Computed values

formula & symmetry & case & theory & remark & density of states within about 0.2 eV of the Fermi energy [states/eV per atom] \\
\hline
(100)-oriented Cd$_{2}$Au$_{4}$Ca surface & I4/mmm & d$_{slab}$ = 3.5 Å & r²SCAN & doubtful & 0.473 \\
Sn$_{2}$ZnNi$_{4}$Y & R-3m & - & GAM & - & 0.600 \\